COH* → CO* + H* on the Al-terminated θ-CuAl2(001) surface by RPBE//rev-vdW-DF2 (remark: not checked against measurements) -> reaction energy for separately adsorbed reactants and products 0.04 eV
AlN(0001) with 0.75 ML NH2 and 0.25 ML NH3 together capping every top Al atom, Cl atom (in Cl5Si2; bonded to Si; one of 5 alike) of reacted Si2Cl6 (split into Cl5H2NSi2 (with NH2 from the slab, with no bond to the surface) and Cl (on Al)), at a coverage of 1.00/nm² by r2SCAN+rVV10 (remark: the slab has an unscreened polarization field; other products may be lower) -> internuclear distance of the chlorine-silicon bond 2.04 angstrom, z − z(top heavy atom of the adsorbate-free surface) 6.0 angstrom